formula & symmetry & system & functional & result & lab value \\
\hline
Li2Gd2Sb2Se9 & Pbam & - & r2SCAN+rVV10 & crystal density 5.62 g/cm3; energy above the convex hull of competing phases 31 meV/atom; cohesive energy 3.87 eV atom⁻¹ & - \\
cubic La$_3$Cu$_3$Sb$_4$ & I$\bar{4}$3d & - & DFT-r2SCAN & crystal density 7.52 g/cm3; energy above the convex hull of competing phases -5 meV/atom; cohesive energy 4.32 eV atom⁻¹ & - \\
orthorhombic BiTa$_3$O$_9$ & Pnma & - & DFT-r2SCAN & crystal density 9.42 g/cm3; energy above the convex hull of competing phases 17 meV/atom; cohesive energy 6.75 eV atom⁻¹ & - \\
Cs3CaEu4Mo8O32 & P1 & - & DFT-r2SCAN & crystal density 4.93 g/cm3; energy above the convex hull of competing phases 11 meV/atom; cohesive energy 5.65 eV atom⁻¹; N(E$_F$) 0.33 per eV per atom & - \\
scheelite-type YAsO$_4$ & - & - & DFT-r2SCAN & crystal density 5.41 g/cm3; energy above the convex hull of competing phases 7 meV/atom; cohesive energy 5.67 eV atom⁻¹ & YAsO4 (chernovite, I41/amd): density 4.866 g/cm³ (single crystal, calculated from X-ray cell) \\
orthorhombic TiGeSi & Fdd2 & - & DFT-r2SCAN & crystal density 5.53 g/cm3; energy above the convex hull of competing phases 97 meV/atom; cohesive energy 4.84 eV atom⁻¹; N(E$_F$) 0.36 per eV per atom & - \\
monoclinic Hf$_5$O$_2$ & C2/c & - & DFT-r2SCAN & crystal density 13.42 g/cm3; energy above the convex hull of competing phases 24 meV/atom; cohesive energy 7.00 eV atom⁻¹; N(E$_F$) 0.26 per eV per atom & - \\
orthorhombic SrNi$_3$B & Imma & - & DFT-r2SCAN & crystal density 6.22 g/cm3; energy above the convex hull of competing phases 28 meV/atom; cohesive energy 4.60 eV atom⁻¹; N(E$_F$) 0.39 per eV per atom & - \\
La3ZnN & Pm-3m & - & DFT-r2SCAN & crystal density 6.29 g/cm3; energy above the convex hull of competing phases 53 meV/atom; cohesive energy 4.36 eV atom⁻¹; N(E$_F$) 0.79 per eV per atom & - \\
orthorhombic Y$_{12}$Cu$_5$In & Immm & - & DFT-PBEsol & crystal density 5.58 g/cm3; energy above the convex hull of competing phases 5 meV/atom; N(E$_F$) 0.85 per eV per atom & - \\
Ca3Pt2Bi3 & Cmcm & - & DFT-r2SCAN & crystal density 9.02 g/cm3; energy above the convex hull of competing phases 35 meV/atom; cohesive energy 3.91 eV atom⁻¹; N(E$_F$) 0.31 per eV per atom & - \\
cubic Sr$_3$B$_2$N$_4$ & Pm$\bar{3}$m & - & DFT-r2SCAN & crystal density 3.81 g/cm3; energy above the convex hull of competing phases 7 meV/atom; cohesive energy 5.38 eV atom⁻¹ & Sr3B2N4 (α, cubic, Im-3m): density 3.8 g/cm³ (calculated from X-ray cell) \\
cubic Hf$_2$TcRu & Fm$\bar{3}$m & - & DFT-r2SCAN & crystal density 13.62 g/cm3; energy above the convex hull of competing phases -4 meV/atom; cohesive energy 7.02 eV atom⁻¹; N(E$_F$) 0.54 per eV per atom & - \\
orthorhombic Ti$_2$ON$_2$ & Cmc2$_1$ & - & r2SCAN+rVV10 & crystal density 2.86 g/cm3; energy above the convex hull of competing phases 214 meV/atom; cohesive energy 6.50 eV atom⁻¹ & - \\
trigonal Fe$_2$Co$_3$Al & P$\bar{3}$m1 & - & DFT-r2SCAN & crystal density 7.66 g/cm3; energy above the convex hull of competing phases -1 meV/atom; cohesive energy 4.86 eV atom⁻¹; N(E$_F$) 0.15 per eV per atom & - \\
thortveitite-type Mg$_2$As$_2$O$_7$ & C2/m & - & DFT-r2SCAN & crystal density 3.97 g/cm3; energy above the convex hull of competing phases -3 meV/atom; cohesive energy 4.69 eV atom⁻¹ & density 4.004 g/cm³ (thortveitite type, X-ray density) \\
Cu2 Hg1 Se2 Sn1 Te2 & C2 & - & r2SCAN+rVV10 & crystal density 6.62 g/cm3; energy above the convex hull of competing phases 22 meV/atom; cohesive energy 3.07 eV atom⁻¹ & - \\
triclinic Pr$_3$Re$_2$O$_9$ & P$\bar{1}$ & - & DFT-r2SCAN & crystal density 8.19 g/cm3; energy above the convex hull of competing phases -5 meV/atom & - \\
rhombohedral Rb$_2$GeTeO$_6$ & R3 & - & DFT-r2SCAN & crystal density 5.01 g/cm3; energy above the convex hull of competing phases 29 meV/atom; cohesive energy 4.07 eV atom⁻¹ & - \\
Ca7ZnZr12O32 & Cm & - & DFT-r2SCAN & crystal density 4.36 g/cm3; energy above the convex hull of competing phases 86 meV/atom; cohesive energy 6.85 eV atom⁻¹ & - \\
LiIr & P-6m2 & - & DFT-r2SCAN & crystal density 12.46 g/cm3; energy above the convex hull of competing phases 31 meV/atom; cohesive energy 4.59 eV atom⁻¹; N(E$_F$) 0.73 per eV per atom & - \\
cubic KSrDyWO$_6$ & F$\bar{4}$3m & - & r2SCAN+rVV10 & crystal density 6.72 g/cm3; energy above the convex hull of competing phases 17 meV/atom & - \\
monoclinic Ir$_8$Ge$_8$Cl & Cm & spin polarisation off & DFT-r2SCAN & crystal density 13.00 g/cm3; cohesive energy 5.37 eV atom⁻¹; N(E$_F$) 0.164 per eV per atom & - \\
triclinic Sr$_4$Mg$_4$Co$_3$Sn(PO$_4$)$_8$ & P1 & - & r2SCAN+U & crystal density 3.96 g/cm3; energy above the convex hull of competing phases 44 meV/atom & - \\